Calculated properties

Task: estimate the DFT (r2SCAN) result for monoclinic sodium bismuth gold oxide (Na$_2$BiAuO$_4$) [#12].
Answer: compression modulus 53 GPa

Q: What does DFT (PBE) give for cubic Laves phase YIr$_2$?
A: The compression modulus is 198 GPa.

Task: estimate the DFT (r2SCAN) result for trigonal Nb$_2$NH [#156].
Answer: compression modulus 229 GPa

Task: estimate the DFT (r2SCAN) result for tetragonal LaRuPH [#129].
Answer: compression modulus 106 GPa